Crystal; Symmetry; Case; Method; Remark; Result
hafnium dioxide (HfO₂); Pca2₁, orthorhombic; Y substitutional on Hf complexed with a La substitutional on Hf (YHf–LaHf), most favourable atomic arrangement for each defect charge; DD-r2SCAN; "the pair may not be bound; not checked against measurements"; "P_min (q = -2, EF at VBM), lowest principal value of the elastic dipole tensor Pij (P > 0 for expansion) 26.3 eV; intermediate principal component of the defect elastic dipole in charge state -2, Fermi energy at the valence-band maximum, positive for a defect that expands the host 31.3 eV; largest principal value of the elastic dipole tensor in charge state -2 with the Fermi level at the VBM (positive for lattice expansion) 42.6 eV"
HZO (HfZrO₄); Pc, monoclinic; Ti substitutional on Hf complexed with a Sr substitutional on Hf (TiHf–SrHf), chemically ordered alloy, most stable configuration at every charge state; DD-r2SCAN; "the pair may not be bound; the supercell may bias an open shell's anisotropy; not checked against measurements"; "P_min (q = -4, EF at VBM), lowest principal value of the elastic dipole tensor Pij (P > 0 for expansion) 16.5 eV; intermediate principal component of the defect elastic dipole in charge state -4, Fermi energy at the valence-band maximum, positive for a defect that expands the host 30.5 eV; largest principal value of the elastic dipole tensor in charge state -4 with the Fermi level at the VBM (positive for lattice expansion) 42.4 eV"
4H-silicon carbide; P6₃mc, hexagonal; O substitutional on C complexed with a Ge substitutional on Si (OC–GeSi), most favourable atomic arrangement for each defect charge; DD-r2SCAN; not checked against measurements; "P_min (q = +1, EF at VBM), lowest principal value of the elastic dipole tensor Pij (P > 0 for expansion) -1.8 eV; intermediate principal component of the defect elastic dipole in charge state +1, Fermi energy at the valence-band maximum, positive for a defect that expands the host 2.8 eV; largest principal value of the elastic dipole tensor in charge state +1 with the Fermi level at the VBM (positive for lattice expansion) 14.9 eV"
zinc-blende indium(III) phosphide; -; P-on-In antisite complexed with a Cd substitutional on In (PIn–CdIn), most favourable atomic arrangement for each defect charge; DD-r2SCAN; -; "P_min (q = -1, EF at VBM), lowest principal value of the elastic dipole tensor Pij (P > 0 for expansion) -8.8 eV; intermediate principal component of the defect elastic dipole in charge state -1, Fermi energy at the valence-band maximum, positive for a defect that expands the host -8.5 eV; largest principal value of the elastic dipole tensor in charge state -1 with the Fermi level at the VBM (positive for lattice expansion) 1.1 eV"
sapphire (aluminium oxide); -; N substitutional on O complexed with a C substitutional on O (NO–CO), most favourable atomic arrangement for each defect charge; DD-r2SCAN; "the supercell may bias an open shell's anisotropy; not checked against measurements"; "P_min (q = 0), lowest principal value of the elastic dipole tensor Pij (P > 0 for expansion) 0.1 eV; P2 (q = 0), elastic dipole tensor eigenvalue with P1 ≤ P2 ≤ P3 (positive for expansion) 12.7 eV; largest principal value of the elastic dipole tensor in charge state 0 (positive for lattice expansion) 21.4 eV"
zinc-blende gallium(III) arsenide; -; Mo interstitial (Moᵢ), most favourable atomic arrangement for each defect charge; DD-r2SCAN; -; "P_min (q = +1, EF at VBM), lowest principal value of the elastic dipole tensor Pij (P > 0 for expansion) 3.9 eV; intermediate principal component of the defect elastic dipole in charge state +1, Fermi energy at the valence-band maximum, positive for a defect that expands the host 3.9 eV; largest principal value of the elastic dipole tensor in charge state +1 with the Fermi level at the VBM (positive for lattice expansion) 6.0 eV"
diamond cubic Si; Fd-3m; Pt on Si's site next to interstitial O, in its lowest form at each charge; DFT-r2SCAN; -; "P_min (q = 0), lowest principal value of the elastic dipole tensor Pij (P > 0 for expansion) -3.0 eV; P2 (q = 0), elastic dipole tensor eigenvalue with P1 ≤ P2 ≤ P3 (positive for expansion) -0.6 eV; largest principal value of the elastic dipole tensor in charge state 0 (positive for lattice expansion) 21.4 eV"
wurtzite gallium(III) nitride; P6₃mc, hexagonal; F interstitial complexed with an In substitutional on Ga (Fᵢ–In_{Ga}), most favourable atomic arrangement for each defect charge; DD-r2SCAN; not checked against measurements; "P_min (q = -1, EF at VBM), lowest principal value of the elastic dipole tensor Pij (P > 0 for expansion) 18.1 eV; intermediate principal component of the defect elastic dipole in charge state -1, Fermi energy at the valence-band maximum, positive for a defect that expands the host 19.4 eV; largest principal value of the elastic dipole tensor in charge state -1 with the Fermi level at the VBM (positive for lattice expansion) 20.5 eV"
hafnium orthosilicate (HfSiO₄); I4₁/amd, tetragonal; O monovacancy complexed with a S substitutional on O (VO–SO), ground-state configuration along the migration path; DFT-HSE06; not checked against measurements; "P_min (q = +2, EF at VBM), lowest principal value of the elastic dipole tensor Pij (P > 0 for expansion) 4.1 eV; intermediate principal component of the defect elastic dipole in charge state +2, Fermi energy at the valence-band maximum, positive for a defect that expands the host 13.1 eV; largest principal value of the elastic dipole tensor in charge state +2 with the Fermi level at the VBM (positive for lattice expansion) 21.9 eV"
cubic Y2O3; Ia-3; Ge on Y's site next to a vacancy of O, in its lowest form at each charge; DFT-r2SCAN; not checked against measurements; "P_min (q = -1, EF at VBM), lowest principal value of the elastic dipole tensor Pij (P > 0 for expansion) -2.2 eV; intermediate principal component of the defect elastic dipole in charge state -1, Fermi energy at the valence-band maximum, positive for a defect that expands the host -0.4 eV; largest principal value of the elastic dipole tensor in charge state -1 with the Fermi level at the VBM (positive for lattice expansion) 8.9 eV"